{"compound": "Mg12In3Ga", "space_group": "P4/mmm", "method": "r2SCAN", "intraband plasma frequency [eV]": 7.27, "√⟨v_F²⟩ [×10⁵ m/s]": 10.8, "λ × ρ0 [×10⁻¹⁶ Ω m²]": 10.4, "smallest intraband plasma frequency [eV]": 7.03, "ħω_p (max) [eV]": 7.38, "best-axis ρλ [×10⁻¹⁶ Ω m²]": 10.1}
{"compound": "NiRuSb4", "space_group": "P2/m", "method": "r2SCAN", "intraband plasma frequency [eV]": 3.17, "√⟨v_F²⟩ [×10⁵ m/s]": 6.33, "λ × ρ0 [×10⁻¹⁶ Ω m²]": 31.8, "smallest intraband plasma frequency [eV]": 2.03, "ħω_p (max) [eV]": 4.39, "best-axis ρλ [×10⁻¹⁶ Ω m²]": 17.5}
{"compound": "Ba2PdZn3", "space_group": "Fmmm", "method": "r2SCAN", "intraband plasma frequency [eV]": 3.81, "√⟨v_F²⟩ [×10⁵ m/s]": 5.31, "λ × ρ0 [×10⁻¹⁶ Ω m²]": 19.4, "smallest intraband plasma frequency [eV]": 3.37, "ħω_p (max) [eV]": 4.02, "best-axis ρλ [×10⁻¹⁶ Ω m²]": 18.3}
{"compound": "La2Ni3CuSb4", "space_group": "P-4m2, tetragonal", "method": "r2SCAN", "intraband plasma frequency [eV]": 3.19, "√⟨v_F²⟩ [×10⁵ m/s]": 5.00, "λ × ρ0 [×10⁻¹⁶ Ω m²]": 26.0, "smallest intraband plasma frequency [eV]": 2.78, "ħω_p (max) [eV]": 3.38, "best-axis ρλ [×10⁻¹⁶ Ω m²]": 22.8}